| formula | space group | method | remark | Eg^dir − Eg (DD-r2SCANH) [eV] |
|---|---|---|---|---|
| AlSiTe | R-3m | DD-r2SCANH with spin-orbit coupling | - | 0.31 |
| Ag2CdS4Si | I-42m | DD-r2SCANH with spin-orbit coupling | - | 0.13 |
| Ga2GeLi2S6 | Fdd2 | DD-r2SCANH with spin-orbit coupling | - | 0.11 |
| magnesite (MgCO3) | R-3c | DD-r2SCANH | - | 0.43 |
| AsLaO3 | P2_1/c | DD-r2SCANH with spin-orbit coupling | - | 0.15 |
| Ba2O8Sn3 | C2/m | DD-r2SCANH with spin-orbit coupling | - | 0.53 |
| petedunnite (CaZnSi2O6) | C2/c | DD-r2SCANH with spin-orbit coupling | - | 0.20 |
| CsNbN2 | Fd-3m | DD-r2SCANH with spin-orbit coupling | - | 0.01 |
| CuC3H6S3I | P-1 | DD-r2SCANH with spin-orbit coupling | - | 0.26 |
| CsNdS2 | P6_3/mmc | DD-r2SCANH | 4f levels left out | 0.43 |
| La2O5Re | I4/m | DD-r2SCANH with spin-orbit coupling | - | 0.01 |
| AsMgPSi | I2_12_12_1 | DD-r2SCANH with spin-orbit coupling | - | 0.00 |
| CaY2BeO5 | P21/c | DD-r2SCANH with spin-orbit coupling | - | 0.00 |
| Be2S3Zn | Fdd2 | DD-r2SCANH with spin-orbit coupling | - | 0.00 |
| Ba2SiTe4 | P2_1/m | DD-r2SCANH with spin-orbit coupling | - | 0.05 |
| δ-Y2S3 | P21/m | DD-r2SCANH with spin-orbit coupling | - | 0.00 |